{"compound": "Si(nPr)(OMe)3 adsorbed on bare Ru(0001)", "system": "coverage 0.63 per nm², intact", "method": "rev-vdW-DF2", "shortest O-Ru bond length between adsorbate and surface [Å]": 2.26}